We ran r2SCAN+rVV10 on the reaction MoCl5 → MoCl4* + Cl* at a full inhibitor layer of 1,2-ethanedithiol (bound by ethanedithiol → C2H5S2* + ½ H2; 3.4 per nm²), less one molecule per cell, on clean tungsten (110) surface (lateral cell area: 1.48 nm²) (remark: an unconfirmed saddle; other bonds change too; the inhibitors move aside, over an unknown barrier) and found that its transition-state Bader charge of the reacting Mo atom is 1.01 e and its transition-state Bader charge of the reacting Cl atom is -0.61 e.